First-principles data

[r²SCAN] Cu at the Σ9 (221)[1-10] symmetric tilt grain boundary in fcc Ir, substituting for Ir 1.7 Å from the boundary plane, one solute atom per 0.89 nm² (remark: this method missed its lab check): E_seg vs. substitutional solute in bulk Ir (E_seg < 0: segregation favored) = -0.10 eV